Computed values

PBE run on wurtzite cadmium sulfide in P63mc (remark: doubtful) finished: static permittivity = 10; vs experiment: static permittivity = 9.4